Crystal & Case & Theory & Remark & Intrinsic coercive field from max. dE/dP along the path, forward switching [MV/cm] & Theoretical intrinsic coercivity from the steepest slope of the polarization-reversal path, backward [MV/cm] \\
\hline
vacancy-compensated Fe-doped Pca2₁ Hf₀.₅Zr₀.₅O₂, Fe on 12.5% of cation sites and vacancies on 3.12% of O sites & stress-free, one quasi-random Hf14Zr14Fe4O62 cell, uniform polarization reversal with oxygen crossing the cation planes, through Pbcm & r2SCAN & the same calculation in r2SCAN+rVV10 missed its lab check; includes an atom's hop to another site; an electronic state is unsure; real films switch at far lower fields & 16.2 & 13.6 \\